DFT results

copper(II) oxide [#127] / r²SCAN+U (remark: not an altermagnet) / transport spin polarization for the optimal current direction 0.00 % / maximum altermagnetic spin splitting 0.00 eV / avg. altermagnetic splitting ΔE_avg 0.000 eV
Ti2RuO6 [P42/mnm] / r²SCAN+U (remark: not an altermagnet) / transport spin polarization for the optimal current direction 0.00 % / maximum altermagnetic spin splitting 0.00 eV / avg. altermagnetic splitting ΔE_avg 0.000 eV